First-principles data

Ru(CH3NC(CH3)NCH2)(Me-amd) adsorbed on Al-terminated RuAl(100), Me-amd: N,N'-dimethylacetamidinate by rev-vdW-DF2 -> minimum adsorbate–surface Ru–Al distance 2.48 Å, minimum adsorbate–surface C–Al distance 2.43 Å, minimum adsorbate–surface N–Al distance 1.97 Å, longest Ru-C bond length in the adsorbate 2.13 Å, longest C-N bond length in the adsorbate 1.47 Å, longest C-C bond length in the adsorbate 1.51 Å